In3Al2P3Sb2 (space group Cm), (010) surface, 6.3 Å film
functional: PBEsol+D3(BJ)
E_vac − E_CBM: 4.62 eV

BaHfAs₂ (space group R3̄m, rhombohedral), (112̄0) surface plane, 4.0 Å film
functional: HISS+SOC
E_vac − E_CBM: 2.52 eV

NiRhF₆ (space group R3̄, rhombohedral), (101̄0) surface plane, 4.3 Å film
functional: HSE06
remark: doubtful: this k-mesh is coarse for a metal
E_vac − E_CBM: 7.88 eV

SrTa₂O₆ (space group C2/m, monoclinic), (010) surface plane, 5.8 Å film
functional: r²SCAN
E_vac − E_CBM: 2.23 eV